DFT results

According to r2SCAN+rVV10, the (10-10) surface of LaRh2NiGa4 [R-3m, No. 166] (film thickness 3.6 Å) has a density of states within about 0.2 eV of the Fermi level of 0.412 states/eV per atom.